Ga$_3$CuP$_2$Se$_2$ (P-4m2) | r2SCAN with the gap of HSE06, with independent particles | largest principal refractive index at 1550 nm: 2.97
ordered In$_{0.5}$Ga$_{0.5}$N (Pmc2$_1$) | r2SCAN with the gap of HSE06, with independent particles | largest principal refractive index at 1550 nm: 2.47
CaMg2Sb2 (P-3m1) | r2SCAN with the gap of HSE06, with independent particles | largest principal refractive index at 1550 nm: 3.13
kesterite SnZnCuAgSe$_4$ | r2SCAN with the gap of HSE06, with independent particles | largest principal refractive index at 1550 nm: 3.11